Q: What does r²SCAN+rVV10 give for Mo3S7 (P-1, triclinic)?
A: The magnetic moment is 0.0 μB/atom.

Q: What does r²SCAN give for La4NiTi2N7 (Immm) (remark: the magnetic order is undecided)?
A: The magnetic moment is 0.0 μB/atom.

Q: What does r²SCAN+U give for ZnMn2(PO4)2·H2O (P21/c, monoclinic)?
A: The magnetic moment is 0.0 μB/atom.

Q: What does r²SCAN+U give for MgNb2V2O8 (P21212)?
A: The magnetic moment is 0.0 μB/atom.

Q: What does r²SCAN give for Li2RuNbO6 (P2/c)?
A: The magnetic moment is 0.0 μB/atom.

Q: What does r²SCAN+rVV10 give for Rh2Si2Se (Pnma, orthorhombic)?
A: The magnetic moment is 0.0 μB/atom.

Q: What does r²SCAN give for RuBaKH6 (I-4m2, tetragonal) (remark: the magnetic order is undecided)?
A: The magnetic moment is 0.1 μB/atom.

Q: What does r²SCAN+rVV10 give for VIrBi2Te6 (Pmn21, orthorhombic) (remark: the magnetic order is undecided)?
A: The magnetic moment is 0.2 μB/atom.

Q: What does r²SCAN give for AlMgSr2N3 (Pc, monoclinic)?
A: The magnetic moment is 0.0 μB/atom.

Task: estimate the r²SCAN+U result for InNiBaO4 (Cc, monoclinic) (remark: the magnetic order is undecided).
Answer: magnetic moment 0.0 μB/atom

Q: What does r²SCAN+rVV10 give for Ge2VS7 (C2/m, monoclinic)?
A: The magnetic moment is 0.0 μB/atom.

Task: estimate the r²SCAN result for RuGa2O5 (C2/c, monoclinic).
Answer: magnetic moment 0.0 μB/atom